Q: What does r2SCAN+U give for tetragonal CrGe2O6 (I41md, tetragonal) (remark: the magnetic order is undecided)?
A: The magnetic moment is 0.22 μB/atom.

Task: estimate the HSE06 hybrid DFT result for rhombohedral NaMn3AlO8 (R-3m, rhombohedral).
Answer: magnetic moment 0.00 μB/atom

Q: What does r2SCAN meta-GGA give for orthorhombic Ca3Pd2Zn9 (Immm, orthorhombic)?
A: The magnetic moment is 0.00 μB/atom.

Q: What does r2SCAN meta-GGA give for hexagonal Re5Os4B (P-6m2, hexagonal)?
A: The magnetic moment is 0.00 μB/atom.

Task: estimate the r2SCAN+rVV10 result for Mg2(CH2O2N)(BO3) (Ama2).
Answer: magnetic moment 0.00 μB/atom

Q: What does r2SCAN meta-GGA give for orthorhombic Ba6Si (Cmcm, orthorhombic) (remark: the magnetic order is undecided)?
A: The magnetic moment is 0.05 μB/atom.

Task: estimate the DFT (PBEsol) result for hexagonal ZrNb2N2 (P63/mmc, hexagonal).
Answer: magnetic moment 0.00 μB/atom

Task: estimate the r2SCAN meta-GGA result for rhombohedral Li7O3 (R-3m, rhombohedral) (remark: the magnetic order is undecided).
Answer: magnetic moment 0.10 μB/atom

Task: estimate the r2SCAN meta-GGA result for orthorhombic SrMg2Pt (Cmcm, orthorhombic).
Answer: magnetic moment 0.00 μB/atom

Task: estimate the r2SCAN+U+rVV10 result for orthorhombic Cs3FeI5 (Cmmm, orthorhombic).
Answer: magnetic moment 0.00 μB/atom

Q: What does r2SCAN+U give for trigonal NiWSiO6 (P312, trigonal)?
A: The magnetic moment is 0.00 μB/atom.

Q: What does r2SCAN meta-GGA give for tetragonal LaPrAl2O6 (I-42m, tetragonal) (remark: 4f moments left out)?
A: The magnetic moment is 0.00 μB/atom.